Simulation summary

| Compound | Case | Theory | Remark | Result |
|---|---|---|---|---|
| amorphous SiOCN (hydrogen content 11 at.%, cell composition Si40O40N18C10H14) | reaction Si-N + H2O → Si-OH + H-N of one molecule with one Si-N bond, at one 1.72 Å bond picked as typical, with the attacked Si bonded to 2 O and 2 N, and the leaving N to 3 Si at angles of 122° and 127° to the bond, in the product | r2SCAN+rVV10 | the glass is a bond-switching model; the attacked bond doesn't fully break | distance from the attacked Si to the leaving N 1.92 Å; distance from the attacked Si to the molecule's O 1.76 Å; distance from the molecule's O to the transferred H 1.99 Å; distance from the leaving N to the transferred H 1.03 Å |
| Si44N62H26 supercell representing amorphous SiN:H with 20 at% H | reaction Si-N + H2S → Si-SH + H-N of one molecule with one Si-N bond, at one 1.77 Å bond picked as typical, with the attacked Si bonded to 1 H and 3 N, and the leaving N to 3 Si at angles of 106° and 126° to the bond, in the product | r2SCAN+rVV10 | the glass is a bond-switching model; other bonds change too | distance from the attacked Si to the leaving N 3.01 Å; distance from the attacked Si to the molecule's S 2.40 Å; distance from the molecule's S to the transferred H 3.46 Å; distance from the leaving N to the transferred H 1.03 Å |